Yb-doped wurtzite AlN with Yb on 33.3% of cation sites (stress-free, Al32Yb16N48 SQS supercell, one configuration) was studied in DFT (r2SCAN) (remark: the same calculation in r2SCAN+rVV10 missed its lab check), where its ε_∞ perpendicular to c equals 4.98 and its high-frequency relative permittivity ε_∞ along c equals 5.14.
column-ordered wurtzite AlN with dopants occupying complete c-axis columns (Mg on 12.5% and Hf on 12.5% of all cation sites) (fully relaxed Al36Mg6Hf6N48 supercell) was studied in r2SCAN+rVV10 (remark: this method missed its lab check), where its ε_∞ perpendicular to c equals 4.58 and its high-frequency relative permittivity ε_∞ along c equals 4.80.
Within r2SCAN+rVV10, Zr-doped wurtzite Al0.75Sc0.25N with Zr on 6.25% of cation sites and charge-compensating vacancies on 2.08% of cation sites (stress-free, Al32Sc12Zr3N48 SQS supercell, one configuration) (remark: this method missed its lab check) is found to have an ε_∞ perpendicular to c of 5.04 and a high-frequency relative permittivity ε_∞ along c of 5.32.
Within hybrid DFT (HSE06), wurtzite AlN with Zn on 6.25% of the cation sites and compensating vacancies on 2.08% of the N sites (stress-free, one quasi-random Al45Zn3N47 cell) (remark: the same calculation in r2SCAN+rVV10 missed its lab check) is found to have an ε_∞ perpendicular to c of 4.21 and a high-frequency relative permittivity ε_∞ along c of 4.42.
Within DFT (r2SCAN), Ca-Zr co-doped wurtzite Al0.75Sc0.25N with 2.08% Ca and 2.08% Zr on the cation sites (stress-free, Al34Sc12ZrCaN48 SQS supercell, one configuration) (remark: the same calculation in r2SCAN+rVV10 missed its lab check) is found to have an ε_∞ perpendicular to c of 4.88 and a high-frequency relative permittivity ε_∞ along c of 5.09.
Within r2SCAN+rVV10, Zn-Si co-doped wurtzite AlN with 8.33% Zn and 8.33% Si on the cation sites ((0001) film, ε_xx = ε_yy = -2%, single SQS cell (Al40Zn4Si4N48)) (remark: this method missed its lab check) is found to have an ε_∞ perpendicular to c of 4.28 and a high-frequency relative permittivity ε_∞ along c of 4.55.
B-doped wurtzite AlN with B on 16.7% of cation sites ((0001) film, ε_xx = ε_yy = +2%, single SQS cell (Al40B8N48)) was studied in DFT-PBEsol (remark: the same calculation in r2SCAN+rVV10 missed its lab check), where its ε_∞ perpendicular to c equals 4.77 and its high-frequency relative permittivity ε_∞ along c equals 4.91.
Within DFT (r2SCAN), Y-doped wurtzite Al0.67Sc0.33N with Y on 8.33% of cation sites ((0001) film, ε_xx = ε_yy = -1%, single SQS cell (Al28Sc16Y4N48)) (remark: the same calculation in r2SCAN+rVV10 missed its lab check) is found to have an ε_∞ perpendicular to c of 5.18 and a high-frequency relative permittivity ε_∞ along c of 5.35.
Within r2SCAN+rVV10, wurtzite Al0.67Sc0.33N with In on 12.5% of the cation sites (stress-free, one quasi-random Al26Sc16In6N48 cell) (remark: this method missed its lab check) is found to have an ε_∞ perpendicular to c of 5.23 and a high-frequency relative permittivity ε_∞ along c of 5.49.
Within DFT (r2SCAN), La-doped wurtzite Ga0.75Sc0.25N with La on 8.33% of cation sites (stress-free, Ga32Sc12La4N48 SQS supercell, one configuration) (remark: the same calculation in r2SCAN+rVV10 missed its lab check) is found to have an ε_∞ perpendicular to c of 6.05 and a high-frequency relative permittivity ε_∞ along c of 6.14.
Within DFT (LDA), O-doped wurtzite AlN with O on 6.25% of anion sites and charge-compensating vacancies on 2.08% of cation sites ((0001) film, biaxial misfit strain +3%, Al47N45O3 computational cell) (remark: the same calculation in r2SCAN+rVV10 missed its lab check) is found to have an ε_∞ perpendicular to c of 4.43 and a high-frequency relative permittivity ε_∞ along c of 4.58.
Ca-Nb co-doped wurtzite GaN with 4.17% Ca and 2.08% Nb on the cation sites (stress-free, Ga45Ca2NbN48 SQS supercell, one configuration) was studied in hybrid DFT (HSE06) (remark: the same calculation in r2SCAN+rVV10 missed its lab check), where its ε_∞ perpendicular to c equals 5.20 and its high-frequency relative permittivity ε_∞ along c equals 5.35.